DFT results

Calculations on Zr2WSi2 [P4/mbm] with DFT-HSE06 yield an electronic DOS in a window of about ±0.4 eV centered on the Fermi energy of 0.272 states/eV per atom and a largest normal-mode wavenumber at the simulation cell's Brillouin-zone center of 453.7 cm⁻¹.
Calculations on CoPdPt2Se6 [R-3] with OFR2 yield an electronic DOS in a window of about ±0.4 eV centered on the Fermi energy of 0.413 states/eV per atom and a mixing energy relative to CoPd3Se6 and CoPt3Se6 in the R-3 structure of -47.80 meV atom⁻¹.